1. Ge5SSe3Te [R3m]: HSE06 hybrid DFT theoretical Eg^dir 0.860 eV